First-principles data

formula	functional	remark	result
amorphous Fe-P-Co-Si (25 at.% P, 22 at.% Co and 5 at.% Si, balance Fe)	r²SCAN	a learned potential made the glass	density 7.091 g/cm³; mean coordination 11.7; mean bond length 2.516 Å; formation energy -0.188 eV/atom
amorphous hafnium magnesium oxide (Mg/(Hf+Mg) = 0.33)	r2SCAN with HSE06's shift	a learned potential made the glass	theoretical Tauc gap 5.49 eV; refractive index at 633 nm 1.991
amorphous Te-Ge (34 at.% Ge, balance Te)	r2SCAN with HSE06's shift	a learned potential made the glass; this method failed a lab check: Tauc gap, between like materials	theoretical Tauc gap 0.474 eV
amorphous Si44H38B18 at 1.761 g/cm³	r2SCAN+rVV10	a learned potential made the glass	Young's modulus 60.2 GPa; mean coordination 4.40; mean bond length 2.173 Å; formation energy 0.164 eV/atom; pressure -0.19 GPa
amorphous ZrHfScON (20.3 at.% Zr, 14.4 at.% Hf, 4.3 at.% Sc, 31.1 at.% O and 29.9 at.% N)	r²SCAN	a learned potential made the glass	static dielectric constant 26.4
amorphous silicon magnesium strontium oxide (Si0.77Mg0.14Sr0.09O1.77)	r2SCAN with HSE06's shift	a learned potential made the glass	theoretical Tauc gap 6.49 eV; refractive index at 633 nm 1.537
amorphous Ga17Ge10Te43Se30	r2SCAN with HSE06's shift	a learned potential made the glass; this method failed a lab check: Tauc gap, between like materials	theoretical Tauc gap 0.899 eV
amorphous Al89Ba11 oxynitride with 43% N	r2SCAN with HSE06's shift	a learned potential made the glass	theoretical Tauc gap 4.31 eV; refractive index at 633 nm 1.889
amorphous Se-S-Si (32 at.% S and 15 at.% Si, balance Se)	r²SCAN	a learned potential made the glass	static dielectric constant 5.85
amorphous hafnium silicon strontium oxide (Si/(Hf+Si+Sr) = 0.25, Sr/(Hf+Si+Sr) = 0.08)	r2SCAN with HSE06's shift	a learned potential made the glass	theoretical Tauc gap 5.74 eV; refractive index at 633 nm 1.926
amorphous Te-Sb-Ge (26 at.% Sb and 21 at.% Ge, balance Te)	r2SCAN with HSE06's shift	a learned potential made the glass; this method failed a lab check: Tauc gap, between like materials	theoretical Tauc gap 0.511 eV
amorphous ITZO (Sn:In:Zn = 45:38:17)	r2SCAN+rVV10	a learned potential made the glass	density 6.533 g/cm³; Young's modulus 109 GPa; mean coordination of the cations 5.50; mean bond length 2.090 Å; formation energy -1.74 eV/atom
amorphous Hf50Si29Nb11La10 oxide	r²SCAN	a learned potential made the glass	static dielectric constant 12.8
amorphous Ge-Te-As (34 at.% Te and 31 at.% As, balance Ge)	r2SCAN+rVV10	a learned potential made the glass	density 5.303 g/cm³; Young's modulus 30.2 GPa; mean coordination 3.04; mean bond length 2.587 Å; formation energy 0.0876 eV/atom
amorphous hafnium niobium silicon oxide (Hf0.77Nb0.16Si0.07O2.08)	r2SCAN with HSE06's shift	a learned potential made the glass	theoretical Tauc gap 4.40 eV; refractive index at 633 nm 2.062
amorphous S-As-Ge-Te (31 at.% As, 18 at.% Ge and 7.1 at.% Te, balance S)	r2SCAN+D3	a learned potential made the glass	formation energy -0.106 eV/atom